First-principles data

crystal & symmetry & system & functional & remark & result \\
\hline
gas-phase reaction SbH2(SiH3) → SbH2 + SiH3 & - & - & ωB97M(2)//PBE0-D3(BJ) & - & bond dissociation enthalpy at 298 K 246.7 kJ/mol \\
a-HfO$_2$ surface, no adsorbates & - & ligand transfer O* + Hacnac → O-H* + acnac* (acnac = 4-iminopent-2-en-2-olate), which hands acnac to a top Hf atom (originally bonded to 5 O), 1.19 nm² cell & r²SCAN+rVV10 & one patch of a glass that a learned potential made & r(O-Hf) at the TS, bond formed 1.99 Å; r(H-O) at the TS, bond formed 1.15 Å; r(H-N) at the TS, bond broken 1.32 Å; lower limit of the imaginary vibrational frequency at the transition state 166 cm-1 \\
α-Al$_2$O$_3$ & - & H in an interstitial position, charge -1, no free-carrier scattering, averaged over directions & HSE06 (partly with r²SCAN force constants) + T-matrix and Boltzmann transport & the same calculation in r2SCAN missed its lab check on dopants that give free carriers; the defect's scattering is probably a little low & defect concentration giving Δκ$_L$/κ$_L$,0 = −10% at 300 K 6.6e+19 per cm³ \\
strontium-doped Hf$_{0.5}$Zr$_{0.5}$O$_2$, monoclinic P21/c polymorph, 6.25% cation-site substitution, 3.12% of O sites vacant as compensation & - & clamped to the polar phase's (111) plane at 0% biaxial strain, in its own lowest orientation, one quasi-random Hf15Zr15Sr2O62 cell & r²SCAN+rVV10 & the monoclinic phase is strongly distorted & O effective coordination number 3.1; average first-shell bond length of O 2.126 Å \\
regular Al–O linkage near the interface of an amorphous Al$_2$O$_3$ film on a bixbyite In$_2$O$_3$(001) surface & - & 2.8 Å into the amorphous Al2O3 from interface 1, total charge 0, reaction: Al-O + H2 → Al-H + H-O & r²SCAN+rVV10 + transition-state theory with a kT/h prefactor & one path at one site in one model; the bonds that change differ from those named; not checked against measurements & log10(k$_{forward}$ [s⁻¹]), ZPE included, at 125 °C 3.4; log10(k$_{forward}$ [s⁻¹]), ZPE included, at 400 °C 7.5; log10 of the ZPE-corrected reverse rate constant in s⁻¹ at 125 °C 7.0; log10 of the ZPE-corrected reverse rate constant in s⁻¹ at 400 °C 9.6 \\
dissociation of adsorbed HCOO into adsorbed HCO and O on Mo(111) & - & - & RPBE//rev-vdW-DF2 & - & transition-state energy relative to the adsorbed reactant 0.83 eV \\
atomic O adsorbed on amorphous Si3N4 with 4.3 F and 4.3 NH per nm² & - & coverage 0.86 per nm² & r²SCAN+rVV10 & one small patch, and a learned potential made the glass; the surface is metastable, as it has a lower form; a bond of the surface opens & Bader net charge on the adsorbed molecule or its fragments -1.69 e; VL shift upon adsorption 0.20 eV; adsorbate magnetic moment, Hirshfeld spin analysis, magnitude 0.00 μB \\
solid Hf2(NMe2)8 & - & molecular crystal, space group C2/c, 2 formula units per primitive cell & rev-vdW-DF2 & - & mean Hf–N bond distance 2.157 Å; mean bridged Hf-Hf distance 3.512 Å; closest intermolecular C···H contact 2.86 Å; shortest H···H contact between neighboring molecules 2.35 Å; shortest C···C contact between neighboring molecules 3.54 Å \\
the gas-phase dissociative ionization e⁻ + SiMe3(OiPr) → SiMe2(OiPr) + CH3⁺ + 2 e⁻ & - & - & PBE0-D3(BJ)//ωB97X-D3(BJ) & not checked against measurements & thermodynamic threshold energy at 0 K 13.81 eV \\
adlayer of CHC on Al-terminated γ-TiAl(110) & - & 1.37 nm² cell & rev-vdW-DF2 & not checked against measurements & adsorbate formation energy averaged over the layer, 0.7 nm⁻², with chemical potentials set by CH$_4$(g) and H$_2$(g) 2.07 eV; adsorbate formation energy averaged over the layer, 2.9 nm⁻², with chemical potentials set by CH$_4$(g) and H$_2$(g) 2.08 eV; adsorbate formation energy averaged over the layer, 4.4 nm⁻², with chemical potentials set by CH$_4$(g) and H$_2$(g) 2.27 eV; adsorbate formation energy averaged over the layer, 5.8 nm⁻², with chemical potentials set by CH$_4$(g) and H$_2$(g) 2.44 eV; adsorbate formation energy averaged over the layer, 7.3 nm⁻², with chemical potentials set by CH$_4$(g) and H$_2$(g) 2.68 eV \\
gas-phase electron-impact dissociative ionization e + AsHBr → AsH⁺ + Br + 2e & - & - & CCSD(T)//ωB97X-D3(BJ) & not checked against measurements & thermodynamic threshold energy at 0 K 12.04 eV \\
LaIrSi & P2$_1$3 & r2SCAN structure & LAK + Boltzmann transport with a constant mean free path & the same calculation in r2SCAN missed its lab check & low-field Hall coefficient R$_0$ at T = 295 K 8.76 ×10⁻¹⁰ m³/C \\
La2Ni2I & P-6m2 & r2SCAN structure & r2SCAN & without dispersion, so weakly bound layers or chains may lie too far apart & ρ₀λ product along a (constant mean free path approximation) 17.2 ×10⁻¹⁶ Ω m²; product of bulk resistivity and electron mean free path for current along c, with constant mean free path 57.2 ×10⁻¹⁶ Ω m²; resistivity × mean free path (constant MFP, based on direction-averaged conductivity) 22.4 ×10⁻¹⁶ Ω m² \\
gas-phase reaction TiCl3(O2CH) → TiCl3 + O2CH & - & - & r²SCAN-D4//PBE0-D3(BJ) & not checked against measurements & bond dissociation enthalpy at 298 K 377.5 kJ/mol \\
InGaZnO$_4$:Ti (R3m, 11.1% substitution on the Zn site, [Ti] = 1.4×10²¹ cm⁻³) & - & crystal with Ga and Zn in separate layers, periodic array of neutral dopants, at the undoped r2SCAN lattice, no spin-orbit coupling & HSE06 on r²SCAN geometries & this method missed its lab check & free-carrier optical mass for light polarised along c (rigid-band host, equal electron concentration) 0.534 m₀; m*$_{opt}$ ⊥ c (undoped host, rigid bands, same n) 0.424 m₀ \\
intermediate of the gas-phase silylation WH2Cp2 + SiH4 → WH2(SiH3)Cp + CpH & - & singlet, whose only reacting bonds are the old W-C and the new W-Si & ωB97X-D3(BJ) & - & MBO(H–Si) for the longer additional inter-reactant bond 0.14; net charge of the first reactant fragment from Hirshfeld population analysis 0.21 e \\